Calculated properties

RPBE-D3//r2SCAN+rVV10 run on (3-aminopropyl)triethoxysilane adsorbed on amorphous SiO2 with 4.1 OH per nm², coverage 0.69 per nm², intact (remark: the same calculation in r2SCAN+rVV10 missed its lab check; one small patch, and a learned potential made the glass; the surface is metastable, as it has a lower form) finished: adsorption energy (negative if bound) = -1.73 eV